Compound & Symmetry & Functional & Remark & Computed band gap [eV] \\
\hline
BaLaCuSe3 & Pnma & HSE06 & - & 1.9 \\
tetragonal CoRu$_{4}$Si & P4/mmm, tetragonal & r2SCAN & - & 0.0 \\
tetragonal BaHo$_{2}$O$_{5}$Pd & P4/mbm, tetragonal & r2SCAN & 4f levels left out & 2.5 \\
FePtSbO6 & P-31c & r2SCAN+U & - & 1.6 \\